Computed values

At the HSE06 (partly with r2SCAN force constants) + T-matrix and Boltzmann transport level, a platinum substitutional on silicon in 4H-SiC (4H, hex. Si site, net charge +2, 1E+20 defects/cc, excl. free-carrier scattering) (remark: the same calculation in r2SCAN missed its lab check on dopants that give free carriers; the defect's scattering is probably a little low; from a small supercell, whose images affect the defect strongly) shows a lattice thermal conductivity at 300 K (perpendicular to c) of 147 W/(m K) and a lattice thermal conductivity at 300 K (along c) of 129 W/(m K).
At the HSE level, a Ge atom (bonded to 2 Si at 2.40 to 2.43 Å and 2 Ge at 2.44 to 2.47 Å; 1.9 Å into the Si0.5Ge0.5 from the interface) in a stack of SiO₂ on unstrained Si₀.₅Ge₀.₅(001) (remark: one small model of the interface; the alloy is an ordered stand-in) shows an intrinsic-atomic-orbital (IAO) charge of Ge (ground state) of -0.08 e.
At the HSE06 (partly with r2SCAN force constants) + T-matrix and Boltzmann transport level, a carbon substitutional on oxygen in bixbyite In₂O₃ (space group Ia3̄) (charge state +4, off-site C (interstitial–vacancy-like), free-carrier scattering neglected, defect concentration 1×10²⁰ cm⁻³, 300 K, RTA) (remark: the same calculation in r2SCAN missed its lab check on dopants that give free carriers; the defect's scattering is probably a little low; the change in the bonds probably reaches beyond the atoms calculated; rough, as an atom is too loosely held to be harmonic) shows a phonon frequency (below which 50% of the heat is carried) of 1.2 THz and a phonon mean free path (below which 50% of the heat is carried) of 160 nm.
According to r²SCAN, W₂N (space group I4₁/amd) (remark: the lattice has imaginary phonons at 295 K in one or more functionals) has a lattice constant a of 4.288 Å and a lattice constant c of 7.858 Å.
According to transition-state theory on r2SCAN+rVV10, the reaction O-SiHMe(OEt)* + H2O → O-SiHMe(OH)* + EtOH (co-reactant's ligand exchange; following O-H* + SiHMe(OEt)2 → O-SiHMe(OEt)* + EtOH; the grafted Si is bonded to one O of the surface) on amorphous SiO2 with 4.1 OH per nm² (1.45 nm² cell) (remark: this method missed its lab check on barriers; one patch of a glass that a learned potential made) has a log10 of the rate of crossing the barrier in s⁻¹ (from the gas at 1 Torr, per free site, 100 °C) of -4.4, a log10 of the rate of crossing the barrier in s⁻¹ (from the gas at 1 Torr, per free site, 200 °C) of -3.2, a log10 of the rate of crossing the barrier in s⁻¹ (from the gas at 1 Torr, per free site, 300 °C) of -2.5, a log10 of the rate of crossing the barrier in s⁻¹ (from the gas at 1 Torr, per free site, 400 °C) of -1.9, a log10 of the rate constant of crossing the barrier in s⁻¹ (from the adsorbed state, 100 °C) of -0.1 and a log10 of the rate constant of crossing the barrier in s⁻¹ (from the adsorbed state, 200 °C) of 2.3.
According to PBE0-D3(BJ)//ωB97X-D3(BJ), gaseous RhBr2 (name: rhodium dibromide) (remark: not checked against measurements) has a vertical ionization energy of 9.52 eV, a vertical electron affinity of 3.21 eV, an adiabatic electron affinity of 3.30 eV and an anion vertical detachment energy of 3.40 eV.
According to PBEsol ΔSCF on r2SCAN+rVV10 geometries, a C atom (bonded to 3 H and C; one of 2 alike) of intact adsorbed SiH3(NEt2) on bare Si(100), with buckled dimers (p(2×2)) (coverage 0.85 per nm²) (remark: its lab check passed, but had no case like this; at best metastable, as a reacted form is lower) has a core-level C 1s binding energy (from the vacuum level of the adsorbate-free surface, calibrated to one measured line) of 290.10 eV.
At the r2SCAN+rVV10 level, the reaction [C5H7O2]* + Mo(NMe2)4 → NMe2* + [C5H7O2]Mo(NMe2)3 (Mo(NMe2)4 = tetrakis(dimethylamido)molybdenum) at a full inhibitor layer of acetylacetone (enol) (bound by Hacac + NH2* → C5H7O2* + NH3; 3.4 per nm²), less one molecule per cell, on amorphous Si₃N₄ surface with 4.3 NH₂ nm⁻² and 4.3 NH nm⁻² (1.16 nm² periodic slab model) (remark: not checked against measurements; from a constrained structure, not a true saddle; its edge-sharing tetrahedra may be unusually reactive; one patch of a glass that a learned potential made; the slab has a lower form) shows a transition-state energy (relative to the separated reactants) of 3.06 eV and an activation barrier (from the adsorbed state) of 4.10 eV.
According to GGA-PBEsol, m-phase ZrO₂ (P21/c), uncompensated V_O site fraction 1.56% (no external stress, supercell composition Zr₃₂O₆₃) (remark: not checked against measurements) has an energy relative to the polar Pca21 phase of -46.5 meV per formula unit.
At the RPBE-D3//r2SCAN+rVV10 level, MoF6 adsorbed on bare β-Ga2O3(010) (coverage 0.73 per nm², intact) (remark: not checked against measurements; partly dissociated, with a bond stretched by over 18%; the surface is metastable, as it has a lower form; at best metastable, as a reacted form is lower in r2SCAN+rVV10; a bond of the surface opens) shows an adsorption energy (negative if bound) of -2.02 eV.
According to scalar-relativistic CCSD(T), a pair of neutral Na and Sr atoms in vacuum (most stable electronic state found, E = 0 for the dissociated atoms) (remark: not checked against measurements) has an interaction energy (2.2 Å apart) of 2.773 eV, an interaction energy (2.4 Å apart) of 1.827 eV, an interaction energy (2.6 Å apart) of 1.148 eV, an interaction energy (2.8 Å apart) of 0.649 eV, an interaction energy (3 Å apart) of 0.275 eV and an interaction energy (3.25 Å apart) of 0.024 eV.
At the a collision-limit estimate on r2SCAN-D4//PBE0-D3(BJ) level, the gas-phase reaction Ti(SiH3)(NMe2)3 → Ti(SiH3)(NMe2)2 + NMe2 (remark: not checked against measurements) shows a log10 of an upper bound on the high-pressure rate constant in s⁻¹ (200 °C) of -17.1, a log10 of an upper bound on the high-pressure rate constant in s⁻¹ (300 °C) of -10.5 and a log10 of an upper bound on the high-pressure rate constant in s⁻¹ (400 °C) of -5.9.
At the optB88-vdW//rev-vdW-DF2 level, the reaction CH3CHCH* → CH3CCH* + H* on Al-terminated Al3Ta(110) (remark: not checked against measurements) shows a reaction energy (each species adsorbed separately) of 0.62 eV.
At the HSE level, hydrogen in an interstitial position adjacent to a vacant gallium site in InGaZnO₄ (space group P2/m) (Ga and Zn ordered in rows, charge -1, spin 1/2, about C1 symmetry, nucleus: In with 6 O at 2.12 to 2.26 Å, 4.76 Å from the atom with the most spin) (remark: this charge is never the stable one; the isotropic part lacks core polarization) shows an isotropic ¹¹⁵In hyperfine coupling a of -12.3 MHz and an axial ¹¹⁵In hyperfine coupling b (A∥ = a + 2b) of 0.38 MHz.
At the LC-ωPBE-D3(BJ)/SMD//B3LYP-D4 level, the transformation of Si(OH)(CH₃)₃ plus HF into SiF(CH₃)₃ plus H₂O under aqueous conditions (undissociated solutes at 1 mol L⁻¹ in pure water, no explicit solvent molecules) (remark: checked against only a few measurements; the continuum hydrates HF too weakly) shows a Gibbs energy of reaction at 25 °C of -43.6 kJ/mol.
According to HSE06 on r2SCAN geometries, an O atom (bonded to 2 In and 1 Zn; to 3 In and 1 Zn without the defect; 3.72 Å from the defect) at interstitial H (charge -1; as a hydroxyl; nearest metals Zn at 2.4 Å, Zn at 2.6 Å, In at 2.7 Å, In at 2.7 Å and Zn at 2.8 Å) in non-crystalline In–Ga–Zn oxide with [In]:[Ga]:[Zn] = 2:1:3 (remark: such values missed their lab check; a learned potential made the glass; it may ionize in a larger cell; metals trap two of the electrons, and in HSE06 such forms are almost never as stable as charge +1; includes a lasting rearrangement of the glass) has a quadrupole coupling C_Q of ¹⁷O of 4.21 MHz.
At the ωB97M-V//ωB97X-D3(BJ) level, the electron-induced heterolysis Sn(NH₂)₃ → Sn(NH₂)₂⁺ + NH₂⁻ in the gas phase (remark: not checked against measurements) shows a thermochemical threshold energy at 0 K of 9.04 eV.
According to rev-vdW-DF2, an ordered monolayer of the thiol C11H24OS (R-SH → RS* + ½ H2, R = 11-hydroxyundecyl) on pristine (111) facet of Cu (3.64 molecules/nm², 1 per cell) (remark: this kind of calculation missed its lab check; without the metal adatoms that real thiolates bind) has a monolayer thickness (from the uncoated surface's top atom to the molecules', not counting H) of 10.9 Å.
According to optB88-vdW//rev-vdW-DF2, MoOCl₃ adsorbed on the Mo(110) surface precovered with 23.2 × 10^14 B atoms/cm² (periodic surface cell of 1.12 square nanometres) (remark: the same calculation in rev-vdW-DF2 missed its lab check on clean surfaces; an adsorbed state may be short-lived; it may split as it lands) has a change in adsorption energy from the clean surface (positive if weaker) of 2.09 eV.
According to r2SCAN+rVV10, a regular In-O bond near the interface between a-Al₂O₃ and the bixbyite-structure In₂O₃(001) beneath it (0.6 Å into the bixbyite In2O3 from interface 2, total charge 0, reaction: In-O + H2 → In-H + H-O) (remark: one path at one site in one model; the end is hardly a minimum; not checked against measurements) has a reverse barrier of 0.02 eV and a reaction energy (final less initial state) of 1.35 eV.
According to transition-state theory on HSE06-D3(BJ)//r2SCAN+rVV10, MoO2Cl2 adsorbed on a full inhibitor layer of iodoethane (bound by EtI + H* → C2H5* + HI; 4.5 per nm²), less one molecule per cell, on a-Al₂O₃ slab with 7.2 surface OH per nm² (lateral cell area 1.11 nm², under 10 Pa of gas) (remark: not checked against measurements; one patch of a glass that a learned potential made; the slab has a lower form; with estimated vibrations) has a log10 of the equilibrium fractional coverage by the intact molecule, ignoring reactions (400 °C) of -4.7.
According to r2SCAN+rVV10, atomic H adsorbed on bare Ag(111) (coverage 0.87 per nm²) has a deformation energy of the surface of 0.03 eV, an interaction energy of the deformed adsorbate and surface of -2.26 eV, a nonlocal dispersion term of the adsorption energy of -0.04 eV, a zero-point energy change on adsorption of 0.14 eV and a highest harmonic wavenumber of the adsorbate of 851 cm-1.
According to r2SCAN+rVV10, polar orthorhombic (Pca21) Hf0.5Zr0.5O2 with Al on 12.5% of the cation sites and Nb on 12.5% of the cation sites (stress-free, one quasi-random Hf12Zr12Al4Nb4O64 cell) (remark: not checked against measurements; uncertain, as one strain is very soft) has a Hill bulk modulus of 150 GPa and a Hill shear modulus of 85 GPa.
According to r²SCAN, aluminum in an interstitial position in α-quartz GeO₂ has a Bader charge of the Al atom (defect charge +3) of 2.59 e and a Bader charge of the Al atom (defect charge +1) of 2.59 e.